Calculated properties

1. coincidence interface of Al-terminated θ-CuAl2(001) with two sheets of graphene, matched at 3:20 surface cells, rotated by 15°, graphene strained by 3.5% and -0.4%: r2SCAN+rVV10 (remark: the same calculation in r2SCAN missed its lab check; an idealized interface; the partner is strained, as a thick film wouldn't be; a lower structure may exist) work of adhesion 0.35 J m-2
2. gas-phase reaction Pt(CO)4 → Pt(CO)3 + CO: a collision-limit estimate on r2SCAN-D4//PBE0-D3(BJ) (remark: not checked against measurements) log10 of an upper bound on the high-pressure rate constant in s⁻¹ at 200 °C 10.2, log10 of an upper bound on the high-pressure rate constant in s⁻¹ at 300 °C 11.6, log10 of an upper bound on the high-pressure rate constant in s⁻¹ at 400 °C 12.5
3. IGZO (R3m, No. 160), substitutional Ca on the In site, ordered model, charge -1, no free-carrier scattering, 1e20 defects/cm³: r2SCAN + T-matrix and Boltzmann transport (remark: this method missed its lab check on dopants that give free carriers; the defect's scattering is probably a little low; the real, disordered material conducts heat much less well) mean phonon-defect scattering rate τ⁻¹ at a frequency of 0.5 THz 0.011 ns⁻¹, mean phonon-defect scattering rate τ⁻¹ at a frequency of 1 THz 0.16 ns⁻¹, mean phonon-defect scattering rate τ⁻¹ at a frequency of 1.5 THz 0.74 ns⁻¹, mean phonon-defect scattering rate τ⁻¹ at a frequency of 2 THz 2.0 ns⁻¹, mean phonon-defect scattering rate τ⁻¹ at a frequency of 3 THz 32 ns⁻¹, mean phonon-defect scattering rate τ⁻¹ at a frequency of 4 THz 22 ns⁻¹
4. gas-phase dissociative ionization e⁻ + SiMe(OMe)3 → SiMe(OMe)2⁺ + OCH3 + 2 e⁻: ωB97M-V//ωB97X-D3(BJ) (remark: not checked against measurements) thermochemical threshold at 0 K 11.08 eV
5. sublimation Y2(C5H4Me)4(OiPr)2(s) → Y2(C5H4Me)4(OiPr)2(g), molecular crystal, space group P21/c, 2 formula units per primitive cell: rev-vdW-DF2 (remark: this method missed its lab check on differences between like compounds; this functional's sublimation energies depend on the pseudopotentials) E$_{sub}$ (no ZPE or thermal corrections) 175.9 kJ/mol, estimated sublimation enthalpy ΔH$_{sub}$ at 298 K (static ΔE$_{sub}$ − 2RT) 170.9 kJ/mol, rigid-molecule static sublimation energy (in-crystal molecular geometry) 179.6 kJ/mol, ΔE$_{intra}$ (crystal conformation → relaxed gas-phase conformation) -3.7 kJ/mol
6. Ta substituting for Ti at the 180° domain wall on (100) in tetragonal BaTiO$_3$, with a and b clamped to SrTiO3, charge +1, defect at (0.5, 0.5, 0.5) of the non-polar parent's cell, one defect per 65 Å² of wall: HSE06 on r2SCAN+rVV10 geometries (remark: not checked against measurements; uncorrected for its images' field, which can attract the wall) defect–domain-wall binding energy (positive = attractive) 0.006 eV, absolute energy difference between the two domains 0.000 eV
7. amorphous indium gallium zinc oxide with an atomic ratio of In:Ga:Zn = 1:3:2, O atom (bonded to 3 Ga; 2.84 Å from the defect) at an O vacancy holding one H (charge +1; as H on metal; the missing O was bonded to 1 In, 1 Ga and 2 Zn; nearest metals Ga at 1.7 Å, Zn at 2.1 Å, Zn at 2.3 Å, In at 2.8 Å and Ga at 3.5 Å): r²SCAN (remark: such values missed their lab check; a learned potential made the glass) C_Q(¹⁷O) 6.16 MHz, EFG tensor asymmetry 0.44
8. P42/nmc-phase Hf$_{0.5}$Zr$_{0.5}$O$_2$ whose cation sites are 6.25% Er and whose O sites are 1.56% vacant, the vacancies compensating the dopant, clamped to the polar phase's (001) plane at -2% biaxial strain, in its own lowest orientation, one quasi-random Hf15Zr15Er2O63 cell: r2SCAN+rVV10 effective coordination of Er atoms 7.8, d$_{mean}$(Er), bond length 2.295 angstrom, effective coordination of Hf atoms 6.7, d$_{mean}$(Hf), bond length 2.128 angstrom, effective coordination of Zr atoms 7.0, d$_{mean}$(Zr), bond length 2.154 angstrom
9. gas-phase adduct of Ru(CO)$_4$ with NH$_3$ preceding oxidative addition to form RuH(NH$_2$)(CO)$_4$, singlet: PBE0-D3(BJ)//ωB97X-D3(BJ) (remark: not checked against measurements) enthalpy change from the free reactants at 298 K -93.1 kJ/mol
10. HfZrO4 (Pc), Mn migration by the interstitial mechanism, an ordered alloy, path: the lowest for long-range travel along one line, charge +3: r²SCAN (remark: a rival form or path lies close; the supercell may bias an open shell's anisotropy; not checked against measurements) activation energy for migration under hydrostatic strain, volume change -1.5% 2.548 eV, activation energy for migration under hydrostatic strain, volume change +1.5% 2.389 eV, diffusion barrier at -2% equibiaxial strain in the (001) plane 2.549 eV, diffusion barrier at +2% equibiaxial strain in the (001) plane 2.350 eV, migration energy at -1% strain under uniaxial stress along [100] 2.513 eV, migration energy at +1% strain under uniaxial stress along [100] 2.395 eV
11. amorphous indium-gallium oxide (3:1 In:Ga), In atom (with a share of the trapped electrons; neighbours O at 2.08, 2.10, 2.19, 2.27 and 2.38 Å; nearest metal In at 3.05 Å; 5.49 Å from the defect) at interstitial H (charge -1; as a hydroxyl; nearest metals In at 2.6 Å, Ga at 2.6 Å, In at 2.8 Å, In at 2.8 Å and In at 3.1 Å): LAK on r2SCAN geometries (remark: such values missed their lab check, which had only other elements; a learned potential made the glass; it may ionize in a larger cell; metals trap two of the electrons, and in HSE06 such forms are almost never as stable as charge +1; includes a lasting rearrangement of the glass) ¹¹⁵In NQCC (C_Q) -225 MHz, EFG tensor asymmetry 0.72
12. 4H-SiC (P63mc), In on Si's site, 4H polytype, hexagonal (h) Si site, charge -1, no free-carrier scattering, 1e20 defects/cm³, 300 K, relaxation-time approximation: PBEsol (partly with r2SCAN force constants) + T-matrix and Boltzmann transport (remark: the same calculation in r2SCAN missed its lab check on dopants that give free carriers; the defect's scattering is probably a little low; from a small supercell, whose images affect the defect strongly) phonon frequency at 50% cumulative lattice thermal conductivity 2.6 THz, mean free path below which phonons carry 50% of the heat 640 nm